Calculated properties

crystal & symmetry & case & method & mean atomic volume [A^3/atom] \\
\hline
GaAlPSb & Pmm2, orthorhombic & uniaxial strain ∥ [010]: -1.2% & GGA-PBEsol & 24.1 \\
GaB$_2$As$_2$Sb & I-4m2, tetragonal & - & r²SCAN & 18.1 \\